Relaxed structures from a DFT study of a Si dangling bond (backed by two Si and one O) near the interface of HfO2 on Si(001)

They can include metastable forms and reference structures, such as a clean host or a free molecule. Learned potentials proposed many of the starting structures, and made any amorphous part.

A reaction's end (H5Hf39O90SSi104, net moment 1 μB), relaxed in r2SCAN:
239
Lattice="10.8885 0 0 0 10.8885 0 -0.3885 -0.5417 31.6355" pbc="T T T"
O 1.298 9.334 0.151
O 1.18 4.135 0.254
Si 7.614 8.359 0.376
Si 0.142 10.478 0.404
Si 5.327 10.681 0.422
Si 2.397 3.065 0.534
Si 7.42 3.165 0.727
Si 5.808 4.963 0.724
Si 10.864 5.179 0.651
Si 2.363 8.207 0.686
Si 1.222 1.307 1.675
Si 9.299 9.468 1.68
Si 6.507 1.318 1.823
Si 9.286 4.014 1.91
Si 3.951 4.1 1.925
Si 6.674 6.782 1.895
Si 3.899 9.485 1.881
Si 1.121 6.734 1.974
Si 7.985 -0.034 3.1
Si 10.705 2.593 3.138
Si 2.527 0.006 3.176
Si 5.259 8.111 3.227
Si 10.599 8.142 3.193
Si 5.191 2.642 3.271
Si 2.566 5.431 3.277
Si 8.032 5.456 3.287
Si 9.328 1.292 4.53
Si 1.165 4.005 4.531
Si 1.128 9.513 4.513
Si 6.64 9.506 4.525
Si 3.85 1.306 4.625
Si 6.602 4.049 4.561
Si 3.889 6.795 4.625
Si 9.357 6.794 4.651
Si 5.264 -0.051 5.917
Si 10.67 -0.048 5.917
Si 7.975 2.676 5.894
Si 5.246 5.402 5.946
Si 10.731 5.39 5.927
Si 2.49 8.16 5.914
Si 7.961 8.157 5.942
Si 2.499 2.683 5.952
Si 1.131 1.319 7.285
Si 6.614 1.323 7.283
Si 3.874 4.046 7.31
Si 9.331 4.04 7.256
Si 1.176 6.768 7.303
Si 6.606 6.784 7.285
Si 3.879 9.492 7.268
Si 9.325 9.496 7.313
Si 2.518 -0.036 8.614
Si 10.668 2.688 8.631
Si 7.986 5.419 8.608
Si 5.223 8.123 8.632
Si 7.96 -0.032 8.667
Si 5.248 2.678 8.652
Si 2.528 5.413 8.678
Si 10.686 8.123 8.659
Si 3.852 1.313 9.996
Si 9.33 1.34 10.013
Si 1.126 4.043 10.005
Si 6.628 4.078 9.971
Si 3.904 6.772 10.033
Si 9.326 6.75 10.016
Si 1.184 9.494 9.994
Si 6.567 9.484 10.003
Si 10.721 -0.019 11.337
Si 2.476 2.668 11.344
Si 7.988 2.746 11.333
Si 7.915 8.089 11.334
Si 5.192 -0.048 11.358
Si 5.271 5.393 11.366
Si 10.696 5.411 11.394
Si 2.534 8.139 11.365
Si 6.545 1.416 12.596
Si 9.323 9.472 12.584
Si 3.846 4.03 12.66
Si 1.22 6.756 12.731
Si 1.159 1.326 12.781
Si 9.339 4.061 12.779
Si 6.598 6.739 12.782
Si 3.857 9.479 12.783
Si 7.956 0.038 13.768
Si 10.662 8.127 13.941
Si 5.151 2.665 14.007
Si 2.615 5.4 14.08
Si 5.203 8.082 14.127
Si 2.503 -0.036 14.164
Si -0.142 2.744 14.156
Si 7.97 5.387 14.164
Si 6.672 9.594 15.138
Si 9.227 1.308 15.251
Si 6.421 4.045 15.408
Si 9.471 6.749 15.424
Si 1.077 9.426 15.404
Si 3.933 1.286 15.531
Si 1.294 4.1 15.54
Si 3.9 6.714 15.614
Si 8.129 8.354 16.399
Si 10.311 -0.267 16.537
Si 7.518 2.308 16.482
Si 1.985 7.649 16.62
Si 5.542 -0.011 16.714
Si 0.369 5.895 16.754
Si 2.915 2.947 16.864
H 8.587 4.636 17.052
Si 5.107 5.198 17.068
O 9.172 9.507 17.205
O 6.609 1.167 17.273
O 7.028 7.636 17.325
O 4.034 3.989 17.589
O 10.591 0.452 18.014
S 8.305 3.709 17.992
H 2.211 8.098 18.014
O 5.04 9.908 17.972
O 2.379 2.274 18.267
O 0.08 5.5 18.31
O 5.715 5.762 18.493
H 9.973 2.787 18.836
Hf 6.001 7.958 18.993
Hf 9.232 10.239 19.295
Hf 1.114 1.272 19.442
O 7.714 9.002 19.416
O 1.714 10.242 19.505
O 10.59 2.816 19.607
O 3.94 7.88 19.571
Hf 3.737 9.971 19.698
O 8.127 0.948 19.892
O 8.623 6.181 19.854
O 4.349 1.06 19.955
Hf 10.144 4.957 20.031
O 6.02 2.985 20.102
Hf 3.975 3.177 20.177
O 10.115 8.765 20.32
Hf 6.886 4.923 20.423
O 2.52 4.563 20.488
O 6.55 7.092 20.707
O 5.505 9.724 20.657
O 10.534 0.389 20.769
Hf 6.271 0.881 20.797
O 8.637 3.801 20.845
O 2.079 1.987 21.046
O 4.863 5.059 21.023
Hf 3.37 6.615 21.125
Hf 8.376 7.88 21.177
Hf 9.215 1.967 21.475
Hf 0.868 9.572 21.5
O 0.419 5.286 21.582
O 1.548 7.652 21.577
O 2.952 10.079 21.619
O 7.651 9.938 21.892
O 7.329 1.914 22.234
O 4.025 2.914 22.229
Hf 1.75 3.817 22.314
O 4.458 7.671 22.321
O 9.184 6.38 22.405
O -0.135 2.803 22.507
O 6.931 4.954 22.488
O 5.252 0.484 22.659
Hf 3.215 0.861 22.743
Hf 5.708 9.127 22.783
O 3.084 5.464 22.938
O 10.229 8.765 22.883
Hf 0.204 6.778 23.021
Hf 5.049 4.555 23.209
O 7.441 7.98 23.225
O 1.116 -0.223 23.264
O 9.286 0.781 23.401
O 2.094 2.264 23.707
Hf 8.645 9.773 23.731
Hf 7.88 6.015 24.014
Hf 0.262 1.501 24.103
Hf 6.771 1.494 24.143
O 0.911 5.053 24.08
O 1.674 7.748 24.344
O 5.957 3.25 24.406
O 6.7 10.357 24.436
O 3.341 -0.256 24.488
O 5.777 5.998 24.514
O 9.972 6.665 24.843
O 4.994 8.592 24.767
Hf 2.656 6.019 24.974
O 3.686 4.269 25.1
O 8.579 4.433 25.224
Hf 1.681 9.59 25.277
O 0.285 2.884 25.546
O 5.15 1.331 25.628
O 8.883 9.638 25.715
O 0.765 0.425 25.801
O 8.012 1.529 25.773
Hf 10.559 4.829 25.788
O 7.696 7.073 25.822
Hf 4.79 10.269 25.928
Hf 5.722 7.258 26.105
Hf 4.418 3.019 26.406
O 3.708 6.856 26.5
O 1.451 5.705 26.571
Hf 9.447 7.791 26.584
O 0.371 8.737 26.719
O 3.06 9.509 26.798
Hf 7.846 3.297 26.879
O 5.987 4.191 26.903
O 6.246 9.192 27.063
Hf 8.039 -0.136 27.339
O 2.549 2.707 27.346
Hf 0.517 1.845 27.373
O 9.824 3.409 27.368
O 9.923 6.014 27.522
O 9.847 0.521 27.866
O 4.526 0.307 27.964
O 7.13 1.695 28.039
O 6.165 6.729 28.111
Hf 2.418 6.708 28.156
O 8.937 8.919 28.22
O 1.46 0.243 28.56
O 3.733 5.285 28.666
Hf -0.048 9.743 28.711
O 4.775 2.946 28.771
O 7.866 4.321 28.757
Hf 3.135 9.953 28.847
Hf 5.902 4.888 28.899
Hf 10.156 4.653 29.037
O 1.64 8.49 29.012
O 0.578 2.997 29.097
O 6.947 -0.462 29.206
Hf 2.555 3.631 29.165
O 1.261 5.392 29.195
O 4.325 8.365 29.181
Hf 6.325 8.469 29.196
Hf 5.669 1.164 29.299
O 7.463 7.338 30.479
O 10.212 10.269 30.519
O 4.397 -0.089 30.616
O 2.796 2.427 30.743
O 5.361 4.862 30.8
H 7.227 2.292 30.873
O 9.789 5.142 30.913
H 2.631 6.992 31.165
O 6.044 8.982 31.55

A reaction's end (H5Hf39O90SSi104, net moment 1 μB), relaxed in r2SCAN:
239
Lattice="10.8885 0 0 0 10.8885 0 -0.3885 -0.5417 31.6355" pbc="T T T"
O 1.328 9.334 0.159
O 1.191 4.139 0.275
Si 7.641 8.372 0.378
Si 0.16 10.465 0.399
Si 5.368 10.708 0.426
Si 2.402 3.06 0.538
Si 10.865 5.178 0.649
Si 7.447 3.166 0.732
Si 5.828 4.96 0.72
Si 2.394 8.205 0.68
Si 1.234 1.3 1.673
Si 9.328 9.461 1.693
Si 6.542 1.325 1.844
Si 9.304 4.011 1.922
Si 3.975 4.088 1.923
Si 6.698 6.782 1.888
Si 3.932 9.489 1.867
Si 1.142 6.733 1.964
Si 8.017 -0.035 3.108
Si 10.727 2.587 3.141
Si 2.553 0.001 3.166
Si 5.283 8.11 3.218
Si 10.63 8.136 3.198
Si 5.219 2.643 3.28
Si 2.587 5.427 3.266
Si 8.051 5.457 3.288
Si 9.358 1.287 4.537
Si 1.192 3.999 4.526
Si 1.16 9.509 4.512
Si 6.666 9.498 4.521
Si 3.875 1.298 4.621
Si 6.629 4.05 4.567
Si 3.915 6.79 4.614
Si 9.383 6.786 4.651
Si 5.29 -0.061 5.912
Si 10.702 -0.053 5.918
Si 2.526 2.677 5.948
Si 8.006 2.672 5.897
Si 5.27 5.401 5.944
Si 10.759 5.38 5.925
Si 2.521 8.155 5.91
Si 7.987 8.151 5.941
Si 1.163 1.313 7.285
Si 6.641 1.313 7.276
Si 3.903 4.039 7.304
Si 9.368 4.028 7.263
Si 1.206 6.761 7.295
Si 6.633 6.776 7.285
Si 3.909 9.483 7.269
Si 9.354 9.487 7.308
Si 2.55 -0.04 8.616
Si 5.278 2.668 8.645
Si 10.709 2.676 8.648
Si 8.016 5.407 8.606
Si 5.252 8.116 8.638
Si 7.99 -0.041 8.663
Si 2.557 5.405 8.672
Si 10.716 8.116 8.653
Si 3.885 1.309 9.998
Si 9.358 1.323 10.02
Si 1.176 4.035 10.017
Si 6.663 4.056 9.965
Si 9.363 6.737 10.007
Si 3.93 6.756 10.034
Si 1.21 9.488 9.991
Si 6.603 9.475 10.003
Si 8.018 2.73 11.347
Si 7.956 8.074 11.334
Si 5.23 -0.051 11.361
Si -0.136 -0.035 11.358
Si 2.537 2.673 11.373
Si 5.303 5.367 11.36
Si 10.724 5.394 11.398
Si 2.557 8.133 11.364
Si 6.578 1.404 12.619
Si 9.35 9.444 12.612
Si 3.933 4.01 12.713
Si 1.239 6.748 12.733
Si 1.184 1.341 12.783
Si 9.365 4.053 12.791
Si 6.645 6.702 12.758
Si 3.885 9.473 12.769
Si 7.988 0.023 13.807
Si 10.679 8.075 14.005
Si 2.534 -0.024 14.145
Si 5.262 2.674 14.118
Si 2.666 5.405 14.094
Si 5.252 8.057 14.081
Si -0.13 2.741 14.192
Si 7.981 5.351 14.193
Si 6.694 9.54 15.129
Si 9.229 1.308 15.303
Si 1.115 9.44 15.377
Si 3.95 1.273 15.535
Si 6.595 3.972 15.612
Si 1.338 4.118 15.55
Si 9.451 6.632 15.595
Si 3.995 6.716 15.6
Si 8.122 8.324 16.462
H 9.499 3.972 16.634
Si 2.156 7.772 16.61
Si 10.334 10.601 16.552
Si 5.491 -0.115 16.717
Si 7.6 2.183 16.801
Si 2.937 2.943 16.896
Si 0.629 5.983 16.863
Si 5.17 5.185 17.108
O 9.186 9.487 17.195
O 6.582 0.975 17.307
S 8.844 4.936 17.315
O 6.964 7.68 17.359
O 4.044 4.009 17.561
O 4.934 9.829 17.946
O 10.606 0.43 18.008
H 8.267 2.588 18.049
H 2.38 8.265 17.982
O 2.377 2.292 18.281
O 0.548 5.719 18.451
O 5.745 5.754 18.535
Hf 5.963 8.007 19.073
Hf 9.23 10.254 19.3
O 7.71 9.015 19.427
Hf 1.002 1.406 19.468
O 3.896 7.868 19.601
O 1.66 10.293 19.556
O 10.611 2.887 19.727
Hf 3.659 9.99 19.713
Hf 10.183 4.923 19.845
O 8.086 0.914 19.88
O 4.351 1.042 19.947
O 8.667 6.239 19.89
O 5.99 3.025 20.028
Hf 3.969 3.16 20.235
O 10.117 8.782 20.299
Hf 6.85 4.963 20.448
O 2.493 4.541 20.511
O 8.544 3.829 20.612
O 5.474 9.694 20.619
O 10.481 0.418 20.776
Hf 6.264 0.849 20.797
O 6.542 7.115 20.751
O 2.096 1.966 21.073
O 4.824 5.055 21.062
Hf 3.315 6.597 21.14
Hf 8.406 7.873 21.185
Hf 9.198 2.07 21.346
O 0.307 5.274 21.526
Hf 0.848 9.586 21.483
O 1.504 7.65 21.592
O 2.945 10.071 21.649
O 7.57 9.96 21.912
O 7.313 1.964 22.171
O 4.083 2.859 22.258
Hf 1.632 3.816 22.277
O 4.414 7.649 22.329
O 6.908 4.945 22.495
O 9.12 6.371 22.454
O -0.237 2.824 22.553
O 5.247 0.461 22.658
Hf 3.201 0.876 22.752
O 10.143 8.744 22.829
Hf 5.672 9.105 22.772
O 3.027 5.422 22.939
Hf 0.143 6.763 22.999
Hf 5.025 4.527 23.228
O 7.397 7.989 23.25
O 1.051 -0.254 23.275
O 9.195 0.786 23.427
O 2.026 2.265 23.674
Hf 8.598 9.774 23.728
Hf 7.825 6.022 24.026
Hf 0.193 1.48 24.088
Hf 6.795 1.502 24.086
O 0.849 5.045 24.055
O 6.036 3.271 24.405
O 1.627 7.733 24.351
O 3.294 -0.243 24.497
O 5.716 6.007 24.514
O 6.656 10.373 24.48
O 4.949 8.598 24.758
Hf 2.611 5.991 24.946
O 9.936 6.669 24.854
O 3.669 4.239 25.098
O 8.541 4.436 25.218
Hf 1.656 9.582 25.27
O 0.238 2.864 25.54
O 5.109 1.367 25.578
O 8.865 9.625 25.712
O 0.722 0.407 25.801
O 7.99 1.524 25.775
Hf 10.508 4.809 25.771
O 7.64 7.058 25.85
Hf 4.795 10.297 25.888
Hf 5.661 7.265 26.104
Hf 4.362 2.998 26.431
O 1.405 5.652 26.546
O 3.649 6.832 26.492
Hf 9.404 7.778 26.576
O 0.347 8.713 26.742
Hf 7.781 3.299 26.838
O 3.06 9.49 26.785
O 5.923 4.198 26.903
O 6.221 9.205 27.056
Hf 8.005 -0.122 27.311
Hf 0.467 1.832 27.362
O 2.49 2.703 27.355
O 9.761 3.387 27.357
O 9.887 5.998 27.517
O 4.491 0.342 27.933
O 9.814 0.501 27.872
O 7.089 1.714 28.022
Hf 2.315 6.667 28.117
O 6.104 6.74 28.117
O 8.889 8.904 28.222
O 1.43 0.225 28.554
O 7.817 4.335 28.744
O 3.66 5.296 28.689
Hf -0.072 9.725 28.691
O 4.721 2.96 28.773
Hf 3.122 9.933 28.793
Hf 5.847 4.897 28.883
Hf 10.068 4.627 29.022
O 1.644 8.465 29.002
O 0.513 2.979 29.1
O 6.934 -0.431 29.192
Hf 2.487 3.627 29.167
O 1.184 5.372 29.188
Hf 6.372 8.489 29.178
Hf 5.63 1.175 29.28
O 4.393 8.471 29.264
O 7.491 7.351 30.488
O 10.206 10.234 30.522
O 4.441 -0.014 30.66
O 2.771 2.42 30.74
O 5.354 4.86 30.803
H 7.271 2.285 30.889
O 9.76 5.112 30.922
H 2.655 6.983 31.16
O 6.099 9.019 31.584

A reaction's end (H5Hf39O90SSi104, net moment 1 μB), relaxed in r2SCAN:
239
Lattice="10.8885 0 0 0 10.8885 0 -0.3885 -0.5417 31.6355" pbc="T T T"
O 1.294 9.326 0.158
O 1.168 4.13 0.273
Si 7.62 8.366 0.381
Si 0.138 10.47 0.397
Si 5.338 10.692 0.417
Si 2.388 3.062 0.538
Si 7.42 3.165 0.728
Si 5.807 4.962 0.721
Si 10.852 5.179 0.65
Si 2.365 8.202 0.68
Si 1.214 1.302 1.668
Si 9.3 9.467 1.685
Si 6.508 1.322 1.829
Si 9.279 4.014 1.912
Si 3.948 4.098 1.923
Si 6.671 6.783 1.891
Si 3.901 9.488 1.866
Si 1.117 6.733 1.969
Si 7.982 -0.034 3.098
Si 10.698 2.589 3.129
Si 2.523 0.001 3.163
Si 5.252 8.111 3.216
Si 10.597 8.139 3.19
Si 5.187 2.643 3.268
Si 2.558 5.428 3.269
Si 8.024 5.456 3.284
Si 9.322 1.292 4.522
Si 1.155 4.001 4.519
Si 1.124 9.511 4.503
Si 6.632 9.504 4.515
Si 3.842 1.303 4.614
Si 6.594 4.05 4.554
Si 3.881 6.795 4.612
Si 9.35 6.792 4.643
Si 5.254 -0.056 5.904
Si 10.663 -0.05 5.904
Si 2.488 2.679 5.939
Si 7.966 2.674 5.882
Si 5.235 5.401 5.934
Si 10.72 5.384 5.915
Si 2.482 8.157 5.902
Si 7.95 8.154 5.931
Si 9.317 4.038 7.245
Si 1.121 1.316 7.272
Si 6.603 1.321 7.266
Si 3.862 4.043 7.293
Si 1.166 6.764 7.285
Si 6.591 6.782 7.273
Si 3.867 9.489 7.256
Si 9.314 9.494 7.296
Si 2.505 -0.041 8.603
Si 5.234 2.673 8.633
Si 10.657 2.687 8.618
Si 7.964 5.412 8.597
Si 5.207 8.12 8.623
Si 10.671 8.117 8.638
Si 7.948 -0.035 8.65
Si 2.517 5.41 8.662
Si 3.842 1.311 9.978
Si 9.316 1.338 9.995
Si 1.117 4.041 9.988
Si 6.6 4.071 9.962
Si 9.309 6.747 9.992
Si 3.886 6.766 10.026
Si 1.168 9.482 9.976
Si 6.554 9.482 9.986
Si 5.177 -0.053 11.348
Si 10.706 -0.028 11.318
Si 2.469 2.667 11.33
Si 7.967 2.74 11.32
Si 7.896 8.08 11.318
Si 5.243 5.385 11.373
Si 10.676 5.407 11.372
Si 2.514 8.131 11.365
Si 6.526 1.413 12.589
Si 9.298 9.471 12.562
Si 1.15 1.319 12.746
Si 3.807 4.028 12.685
Si 1.174 6.755 12.731
Si 9.32 4.062 12.751
Si 6.587 6.729 12.772
Si 3.84 9.474 12.774
Si 7.928 0.02 13.775
Si 5.149 2.68 14.033
Si 10.625 8.138 13.96
Si -0.168 2.725 14.101
Si 2.561 5.401 14.117
Si 5.181 8.065 14.12
Si 2.497 -0.025 14.158
Si 7.969 5.384 14.167
Si 6.653 9.564 15.139
Si 9.213 1.303 15.228
Si 6.454 4.046 15.427
Si 9.446 6.745 15.446
Si 1.07 9.442 15.395
Si 3.934 1.282 15.534
Si 3.878 6.713 15.625
Si 1.107 3.929 15.775
Si 8.109 8.355 16.435
Si 7.546 2.312 16.528
Si 10.301 -0.254 16.556
Si 1.986 7.686 16.642
Si 5.532 -0.027 16.722
Si 0.354 5.952 16.8
Si 2.951 2.924 16.925
H 0.239 3.226 16.852
Si 5.132 5.21 17.083
O 6.614 1.138 17.246
O 9.164 9.512 17.199
O 6.979 7.679 17.343
O 4.069 3.997 17.564
S 8.384 3.722 17.864
O 10.593 0.451 18.019
H 2.21 8.148 18.029
O 5.004 9.919 17.969
O 2.475 2.276 18.356
O 0.131 5.597 18.36
H 9.278 2.93 18.509
O 5.734 5.766 18.498
Hf 5.987 7.994 19.056
Hf 9.251 10.24 19.324
O 7.735 8.998 19.429
Hf 1.038 1.391 19.482
O 1.697 10.294 19.55
O 3.921 7.882 19.581
Hf 3.702 9.996 19.723
O 10.632 2.856 19.812
O 8.137 0.931 19.894
O 8.649 6.164 19.885
O 4.38 1.04 19.997
Hf 10.193 4.896 20.04
O 6.023 2.979 20.102
Hf 3.987 3.147 20.223
O 10.135 8.754 20.325
Hf 6.896 4.916 20.423
O 2.519 4.534 20.509
O 5.512 9.691 20.637
O 6.56 7.087 20.721
O 10.524 0.382 20.796
Hf 6.306 0.857 20.814
O 8.608 3.82 20.838
O 4.863 5.048 21.033
O 2.114 1.944 21.1
Hf 3.368 6.6 21.139
Hf 8.412 7.837 21.172
Hf 9.256 2.01 21.451
Hf 0.886 9.581 21.498
O 0.424 5.285 21.605
O 1.556 7.652 21.594
O 2.979 10.057 21.651
O 7.627 9.95 21.909
O 7.35 1.922 22.224
O 4.056 2.894 22.266
Hf 1.736 3.799 22.33
O 4.469 7.648 22.324
O 9.193 6.366 22.438
O 6.932 4.968 22.493
O -0.151 2.821 22.592
O 5.272 0.464 22.672
Hf 3.231 0.861 22.757
Hf 5.715 9.111 22.779
O 10.223 8.755 22.878
O 3.087 5.444 22.951
Hf 0.213 6.78 23.035
Hf 5.065 4.542 23.219
O 7.445 7.973 23.227
O 1.119 -0.242 23.283
O 9.284 0.77 23.415
O 2.098 2.248 23.73
Hf 8.648 9.767 23.725
Hf 7.878 6.013 24.02
Hf 0.261 1.48 24.123
Hf 6.795 1.491 24.124
O 0.917 5.046 24.096
O 6.023 3.26 24.411
O 1.683 7.735 24.365
O 3.342 -0.265 24.504
O 5.769 5.994 24.526
O 6.701 10.354 24.47
O 4.995 8.585 24.766
O 9.981 6.663 24.861
Hf 2.664 5.996 24.976
O 3.699 4.246 25.112
O 8.584 4.432 25.229
Hf 1.695 9.582 25.283
O 5.145 1.343 25.603
O 0.289 2.869 25.568
O 8.902 9.63 25.715
O 0.773 0.407 25.827
O 8.025 1.522 25.777
Hf 10.559 4.815 25.791
O 7.691 7.068 25.833
Hf 4.816 10.275 25.91
Hf 5.714 7.254 26.107
Hf 4.406 2.998 26.427
O 3.703 6.842 26.512
O 1.452 5.678 26.577
Hf 9.446 7.783 26.582
O 0.382 8.718 26.747
O 3.084 9.492 26.803
Hf 7.832 3.295 26.857
O 5.97 4.186 26.912
O 6.257 9.194 27.067
Hf 8.042 -0.136 27.324
Hf 0.51 1.835 27.385
O 2.539 2.701 27.365
O 9.805 3.393 27.375
O 9.923 6.003 27.527
O 4.528 0.325 27.948
O 9.848 0.506 27.877
O 7.124 1.698 28.028
Hf 2.385 6.689 28.146
O 6.16 6.728 28.116
O 8.93 8.907 28.225
O 1.462 0.231 28.576
O 3.714 5.291 28.687
Hf -0.042 9.728 28.704
O 4.765 2.951 28.788
O 7.856 4.323 28.758
Hf 3.148 9.943 28.826
Hf 5.893 4.889 28.895
Hf 10.126 4.64 29.034
O 1.662 8.479 29.024
O 0.562 2.991 29.109
O 6.958 -0.45 29.207
Hf 2.539 3.633 29.173
O 1.239 5.384 29.206
O 4.379 8.412 29.227
Hf 6.365 8.476 29.182
Hf 5.669 1.166 29.288
O 7.481 7.343 30.493
O 10.203 10.253 30.518
O 4.415 -0.056 30.631
O 2.785 2.428 30.753
O 5.359 4.866 30.805
H 7.243 2.291 30.881
O 9.77 5.133 30.92
H 2.632 6.979 31.165
O 6.068 9.001 31.575

A reaction's end (H5Hf39O90SSi104, net moment 1 μB), relaxed in r2SCAN:
239
Lattice="10.8885 0 0 0 10.8885 0 -0.3885 -0.5417 31.6355" pbc="T T T"
O 1.309 9.339 0.152
O 1.188 4.146 0.255
Si 7.623 8.366 0.373
Si 0.146 10.475 0.404
Si 5.339 10.69 0.422
Si 2.4 3.07 0.536
Si 7.426 3.172 0.725
Si 5.811 4.969 0.723
Si 10.867 5.185 0.653
Si 2.373 8.211 0.686
Si 1.226 1.31 1.671
Si 9.307 9.468 1.683
Si 6.517 1.324 1.826
Si 9.293 4.017 1.91
Si 3.958 4.101 1.927
Si 6.683 6.787 1.892
Si 3.911 9.489 1.877
Si 1.129 6.739 1.975
Si 7.994 -0.031 3.101
Si 10.713 2.596 3.137
Si 2.536 0.01 3.171
Si 5.269 8.115 3.226
Si 10.609 8.144 3.196
Si 5.2 2.646 3.273
Si 2.573 5.433 3.277
Si 8.04 5.46 3.286
Si 9.338 1.293 4.53
Si 1.174 4.006 4.53
Si 1.139 9.516 4.512
Si 6.65 9.508 4.526
Si 3.859 1.308 4.625
Si 6.611 4.053 4.561
Si 3.899 6.797 4.623
Si 9.366 6.795 4.651
Si 5.274 -0.05 5.916
Si 10.681 -0.046 5.917
Si 7.985 2.678 5.891
Si 5.255 5.404 5.947
Si 10.741 5.391 5.927
Si 2.501 8.162 5.911
Si 7.971 8.159 5.943
Si 2.508 2.685 5.953
Si 1.141 1.32 7.287
Si 6.625 1.325 7.281
Si 3.885 4.047 7.31
Si 9.342 4.038 7.255
Si 1.188 6.769 7.301
Si 6.616 6.784 7.287
Si 3.889 9.492 7.267
Si 9.337 9.496 7.313
Si 2.529 -0.037 8.614
Si 10.678 2.689 8.634
Si 7.996 5.415 8.606
Si 5.232 8.124 8.633
Si 7.972 -0.03 8.665
Si 5.26 2.679 8.652
Si 2.539 5.415 8.678
Si 10.698 8.123 8.659
Si 3.865 1.313 9.993
Si 9.341 1.34 10.016
Si 1.139 4.044 10.006
Si 6.638 4.077 9.975
Si 9.34 6.744 10.01
Si 3.914 6.772 10.036
Si 1.197 9.492 9.997
Si 6.579 9.486 9.999
Si 10.736 -0.018 11.339
Si 2.494 2.67 11.341
Si 7.996 2.742 11.339
Si 7.927 8.083 11.321
Si 5.204 -0.048 11.357
Si 5.284 5.395 11.371
Si 10.707 5.408 11.396
Si 2.545 8.137 11.372
Si 6.551 1.413 12.604
Si 9.336 9.459 12.568
Si 3.861 4.03 12.665
Si 1.229 6.753 12.739
Si 1.179 1.331 12.778
Si 9.351 4.056 12.781
Si 6.618 6.742 12.78
Si 3.873 9.479 12.786
Si 7.963 0.013 13.75
Si 10.665 8.127 13.94
Si 5.16 2.668 14.024
Si 2.625 5.392 14.089
Si 5.223 8.083 14.13
Si 2.526 -0.027 14.164
Si -0.125 2.74 14.154
Si 7.986 5.389 14.163
Si 9.243 1.28 15.212
Si 6.682 9.599 15.154
Si 6.439 4.055 15.409
Si 9.484 6.74 15.423
Si 1.096 9.431 15.383
Si 3.943 1.293 15.556
Si 1.296 4.099 15.553
Si 3.919 6.714 15.61
Si 7.574 2.323 16.434
Si 8.135 8.336 16.394
Si 10.33 -0.274 16.518
Si 2.006 7.664 16.604
Si 5.567 0.01 16.737
Si 0.388 5.915 16.753
Si 2.904 2.946 16.892
Si 5.109 5.19 17.068
O 9.209 9.474 17.197
O 6.661 1.19 17.268
O 7.038 7.645 17.347
O 4.03 3.994 17.592
H 7.849 4.742 17.587
S 8.684 3.691 17.728
O 10.592 0.441 18.002
H 2.236 8.147 17.987
O 5.05 9.94 18.001
O 2.378 2.295 18.316
O 0.156 5.563 18.326
O 5.754 5.735 18.486
Hf 5.983 7.975 19
H 7.909 1.703 19.075
Hf 9.291 10.152 19.262
O 7.706 9.03 19.419
Hf 1.008 1.377 19.463
O 3.921 7.873 19.57
O 1.668 10.284 19.571
O 8.075 1.016 19.746
Hf 3.681 9.97 19.707
O 10.613 2.81 19.882
Hf 10.166 4.834 19.948
O 8.621 6.13 19.865
O 4.341 1.033 20.023
O 6.014 2.973 20.064
Hf 3.971 3.157 20.193
O 10.143 8.695 20.255
O 2.501 4.539 20.493
Hf 6.87 4.912 20.453
O 6.546 7.095 20.693
O 5.469 9.687 20.67
O 10.425 0.344 20.773
O 8.564 3.787 20.82
Hf 6.223 0.812 20.885
O 4.839 5.043 21.025
O 2.071 1.934 21.099
Hf 3.343 6.589 21.116
Hf 8.399 7.811 21.139
Hf 9.282 2.03 21.502
Hf 0.873 9.57 21.492
O 0.362 5.264 21.557
O 1.535 7.639 21.576
O 2.96 10.039 21.651
O 7.627 10.051 21.845
O 7.342 1.904 22.219
O 4.035 2.896 22.239
Hf 1.7 3.809 22.303
O 4.449 7.619 22.325
O 9.149 6.365 22.432
O 6.899 4.969 22.501
O -0.19 2.848 22.637
O 5.232 0.479 22.687
Hf 3.187 0.869 22.739
O 10.182 8.747 22.812
Hf 5.672 9.091 22.783
O 3.046 5.44 22.931
Hf 0.177 6.762 22.999
Hf 5.023 4.55 23.222
O 7.419 8.007 23.164
O 1.093 -0.234 23.269
O 9.286 0.79 23.428
O 2.074 2.264 23.716
Hf 8.625 9.787 23.687
Hf 7.855 6.024 24.026
Hf 6.793 1.505 24.14
O 0.885 5.054 24.075
Hf 0.256 1.485 24.153
O 1.65 7.748 24.337
O 5.968 3.257 24.398
O 6.699 10.364 24.433
O 3.319 -0.239 24.504
O 5.753 6.01 24.522
O 9.958 6.672 24.839
O 4.971 8.607 24.758
Hf 2.629 6.014 24.963
O 3.68 4.27 25.105
O 8.556 4.447 25.227
Hf 1.681 9.584 25.285
O 5.158 1.348 25.632
O 0.29 2.886 25.581
O 8.903 9.653 25.678
O 0.773 0.415 25.835
O 8.021 1.543 25.776
Hf 10.539 4.83 25.788
O 7.672 7.114 25.799
Hf 4.782 10.291 25.924
Hf 5.696 7.273 26.107
Hf 4.404 3.022 26.421
O 3.68 6.864 26.488
O 1.43 5.7 26.563
Hf 9.439 7.806 26.561
O 0.374 8.725 26.733
O 3.063 9.51 26.807
Hf 7.827 3.309 26.884
O 5.968 4.204 26.903
O 6.237 9.211 27.052
Hf 8.034 -0.124 27.315
Hf 0.508 1.852 27.401
O 2.539 2.716 27.366
O 9.802 3.417 27.377
O 9.9 6.025 27.513
O 9.837 0.524 27.871
O 4.51 0.331 27.962
O 7.119 1.706 28.03
Hf 2.385 6.714 28.142
O 6.154 6.743 28.103
O 8.919 8.93 28.199
O 1.45 0.246 28.579
O 3.712 5.306 28.668
Hf -0.055 9.744 28.708
O 4.768 2.964 28.775
O 7.846 4.338 28.761
Hf 5.882 4.905 28.899
Hf 3.136 9.959 28.851
Hf 10.13 4.67 29.036
O 1.644 8.495 29.017
O 0.561 3.013 29.109
O 6.945 -0.444 29.194
Hf 2.539 3.65 29.175
O 1.236 5.407 29.19
O 4.348 8.399 29.197
Hf 6.343 8.485 29.189
Hf 5.662 1.176 29.297
O 7.472 7.346 30.475
O 10.203 10.252 30.519
O 4.406 -0.069 30.623
O 2.794 2.435 30.742
O 5.349 4.875 30.802
H 7.233 2.295 30.871
O 9.784 5.147 30.919
H 2.638 6.993 31.163
O 6.061 8.997 31.549
